First-principles data

* a-Al2O3 with an OH site density of 7.2 sites/nm², reaction O-H* + Mo(NMe2)4 → O-Mo(NMe2)3* + HNMe2 (Mo(NMe2)4 = tetrakis(dimethylamido)molybdenum) at a full inhibitor layer of acetylacetone (enol) (bound by Hacac + OH* → C5H7O2* + H2O; 3.6 per nm²), cell footprint 1.11 nm², gas pressure set to 10 Pa: transition-state theory on optB88-vdW//r²SCAN+rVV10 (remark: not checked against measurements; a surface atom is drawn up, over an unknown barrier; an unconfirmed saddle; one patch of a glass that a learned potential made; the slab has a lower form; with estimated vibrations) log₁₀ of the net reaction rate per surface site (s⁻¹) at 150 °C, side reactions ignored -31.2, log₁₀ of the net reaction rate per surface site (s⁻¹) at 250 °C, side reactions ignored -26.3, log₁₀ of the net reaction rate per surface site (s⁻¹) at 350 °C, side reactions ignored -22.9
* a-SiO2 with an OH site density of 4.1 sites/nm², reaction [C2H3O2]* + HfCp2Cl2 → Cl* + [C2H3O2]Hf(C5H5)2Cl (HfCp2Cl2 = dichlorobis(cyclopentadienyl)hafnium) at a full inhibitor layer of acetic acid (bound by AcOH + OH* → C2H3O2* + H2O; 3.4 per nm²), less one molecule per cell,, cell footprint 1.45 nm², gas pressure set to 10 Pa: transition-state theory on HSE06-D3(BJ)//r²SCAN+rVV10 (remark: not checked against measurements; one patch of a glass that a learned potential made; the slab has a lower form; with estimated vibrations) log10[k(250 °C)/s⁻¹] for the adsorbed precursor state reacting -12.3